First-principles data

single Hf adatom on 1L-WSe₂
functional: r²SCAN+rVV10
remark: this method missed its lab check on metal adatoms; one such structure, met by chance
adsorption energy from the free atom, once it has entered or rearranged the surface: -4.189 eV